Task: estimate the DD-RSH-CAM result for a neutral vacant Ga site (site 3 of 3) in Ga2AlN3 in P-4m2, no. 115 (48-atom cell).
Answer: computed gap between the highest occupied and lowest unoccupied levels 0.857 eV, net magnetic moment of the simulation cell (spin only) 3 μB and max. atomic spin moment ms 0.602 μB

Q: What does PBEsol give for Pb replacing Sn in ordered BeSnP0.5As1.5 in C2, no. 5 (25% Pb)?
A: The computed gap between the highest occupied and lowest unoccupied levels is 0.091 eV.

Task: estimate the optB86b-vdW result for Al replacing Ge (site 2 of 4) in ordered Sn0.3125Ge0.25Si0.4375 in Pm, no. 6 (12.5% Al).
Answer: computed gap between the highest occupied and lowest unoccupied levels 0.000 eV

Q: What does Hartree-Fock give for a neutral vacant Ti site in TiN3Cl3 in P-1, no. 2 (28-atom cell)?
A: The computed gap between the highest occupied and lowest unoccupied levels is 8.402 eV.

Q: What does HSE06 give for Pt replacing Co (site 1 of 2) in Ca3Co2O6 in R-3c, no. 167 (1 in 8)?
A: The computed gap between the highest occupied and lowest unoccupied levels is 0.267 eV, the net magnetic moment of the simulation cell (spin only) is 11 μB and the max. atomic spin moment ms is 3.008 μB.

Q: What does BLYP+U give for Al6C3N2 in R-3m, no. 166?
A: The computed gap between the highest occupied and lowest unoccupied levels is 0.077 eV.

Task: estimate the N12 result for Y replacing Ba in BaSi2 in P4_332, no. 212 (1 in 8).
Answer: computed gap between the highest occupied and lowest unoccupied levels 0.000 eV

Q: What does HSE06 give for Cl replacing S (site 1 of 8) in BeCdZn2S4 in Cm, no. 8 (1 in 16)?
A: The computed gap between the highest occupied and lowest unoccupied levels is 0.000 eV.

Q: What does vdW-DF2 give for Si substituting for Sb (site 2 of 3) in In5As2Sb3 in Cm (1 in 9)?
A: The computed gap between the highest occupied and lowest unoccupied levels is 0.000 eV.

Q: What does DD-r2SCANH give for Pd replacing Ge in orthorhombic MgGeN2 in Pna2_1, no. 33 (1 in 8)?
A: The computed gap between the highest occupied and lowest unoccupied levels is 1.972 eV, the net magnetic moment of the simulation cell (spin only) is 2 μB and the max. atomic spin moment ms is 0.813 μB.

Task: estimate the r2SCAN+SOC result for Sn replacing Ga (next to 1 As and 3 Sb) in ordered GaAs0.5Sb0.5 in Pmn2_1, no. 31 (1 in 16).
Answer: computed gap between the highest occupied and lowest unoccupied levels 0.000 eV

Q: What does B3LYP give for Bi substituting for Mg in MgSc2MoO6 in R3 (1 in 4)?
A: The computed gap between the highest occupied and lowest unoccupied levels is 2.062 eV, the net magnetic moment of the simulation cell (spin only) is 9 μB and the max. atomic spin moment ms is 1.876 μB.